{"compound": "MgPt5Al2", "space_group": "I4/mmm", "method": "MACE-MPA-0 (machine-learned potential)", "formation energy [eV per atom]": -0.88}
{"compound": "monoclinic Ti₂B", "space_group": "No. 12", "method": "mBEEF", "formation energy [eV per atom]": -0.53}
{"compound": "VHf2Se6", "space_group": "P-31m", "method": "r2SCAN+rVV10", "formation energy [eV per atom]": -1.27}
{"compound": "Ba2SrSnO", "space_group": "P4/mmm", "method": "AM05", "formation energy [eV per atom]": -1.55}
{"compound": "tetragonal HfZr₃O₈", "space_group": "No. 89", "method": "PBEsol", "formation energy [eV per atom]": -3.50}
{"compound": "monoclinic La₅TlSe₃S", "space_group": "No. 8", "method": "SOGGA", "formation energy [eV per atom]": -1.69}
{"compound": "CoMg4Zn4", "space_group": "P-6", "method": "PET-OMat-S (machine-learned potential)", "formation energy [eV per atom]": 0.02}
{"compound": "GaVO4", "space_group": "Pnc2", "method": "PBEsol", "formation energy [eV per atom]": -2.14}